Computed values

* HgCdSTe(11$\bar{2}$0) surface (R3m), 4.4 Å thick film: revPBE ionisation energy 5.36 eV
* Pb2Ge2SeS2Te3 (Cm): PET-MAD-S 1.6 (machine-learned potential) ΔE$_{f}$ -0.19 eV/atom